r2SCAN+rVV10 predicts that a free-standing (0001) film of 4 cation layers cut from hexagonal (P-3m1) La2O3 (indexed on a 3.9 × 3.9 × 6.1 Å cell, 2×2 cell, with 2 × (O added as a peroxide) on each face per 53 Å² cell) (remark: not checked against measurements) has a cation layer 1–2 spacing change vs. bulk (layer 1 at surface, avg. of both sides) of 13.6 % and a cation layer 2–3 spacing change vs. bulk (layer 1 at surface, avg. of both sides) of 0.9 %.

PBE0-D3(BJ)//ωB97X-D3(BJ) predicts that the gas-phase dissociative electron attachment e⁻ + NiH(dmamp) → Ni(dmamp) + H⁻ (dmamp: 1-dimethylamino-2-methyl-2-propoxo) (remark: not checked against measurements) has a thermochemical threshold at 0 K of 2.22 eV.

r2SCAN on HSE06 geometries gives Be on Ga's site in wurtzite GaN in P63mc (charge 0, spin 1/2, about C3v symmetry, nucleus: N with 3 Ga at 1.94 Å, with the most spin) (remark: in a test radical the isotropic part was over 25% off the all-electron value) an a_iso(¹⁴N) of 51.5 MHz and a dipolar hyperfine coupling T of ¹⁴N (A∥ = A_iso + 2T) of 34.4 MHz.

rev-vdW-DF2 predicts that hydrogen transfer from cyclo[CH₂CH₂CH₂CH₂CH₂CH₂CH₂CH]* to the mixed Al–Cu-terminated η2-CuAl(001) surface (axes b < c < a), giving cyclo[CH₂CH₂CH₂CH₂CH₂CH₂CHCH]* + H* (remark: not checked against measurements) has a reaction energy relative to isolated adsorbed species, without coadsorbate interactions of 0.17 eV.

rev-vdW-DF2 gives H2 adsorbed on Al/Co-terminated CoAl(110) precovered with 14.3 Al per nm² (0.91 nm² cell) (remark: this method missed its lab check on clean surfaces; an adsorbed state may be short-lived; it may split as it lands) a ΔΔE_ads vs. clean surface (positive = weaker binding) of -0.02 eV.

ωB97X-D3(BJ) gives the transition state of the gas-phase protolysis Sc(MeCp)3 + HI → Sc(MeCp)2I + MeCpH (singlet path; MeCpH: 1-methylcyclopentadiene) a length of the breaking Sc–C bond of 2.47 angstrom, a breaking-bond Sc-C MBO of 0.96, a length of the breaking H–I bond of 1.68 angstrom, a breaking-bond H-I MBO of 0.73, a distance between the Sc and I atoms of the bond being made of 3.49 angstrom and a BO_Mayer(Sc–I) of the forming bond of 0.22.

transition-state theory on r2SCAN+rVV10 predicts that the reaction Ga (adatom) + As (top layer) → Ga (top layer) + As (adatom) (an adatom's exchange into the top layer) on clean Si(001)-2×1, with its top layer of As (2.36 nm² cell) (remark: not checked against measurements) has a common logarithm of the reaction rate constant over the barrier (s⁻¹) at T = 400 °C of 1.0, a common logarithm of the reaction rate constant over the barrier (s⁻¹) at T = 600 °C of 3.7, a common logarithm of the reaction rate constant over the barrier (s⁻¹) at T = 800 °C of 5.4 and a common logarithm of the reaction rate constant over the barrier (s⁻¹) at T = 1000 °C of 6.5.

DD-PBE0 on HSE06 geometries gives an Y dopant on a Ge site in α-quartz GeO₂ in P3₁21 (charge 0, spin 1/2, about C1 symmetry, nucleus: O with 1 Ge at 1.81 Å and 1 Y at 2.48 Å, with the most spin) (remark: a lower, rearranged state exists) a ¹⁷O hyperfine coupling (A_xx + A_yy + A_zz)/3 of -51.8 MHz, an anisotropic ¹⁷O hyperfine coupling constant b (A∥ = a + 2b) of -138 MHz, an eQV_zz/h at the ¹⁷O nucleus of -14.7 MHz and a Voronoi spin population of the atom of 0.951 electrons.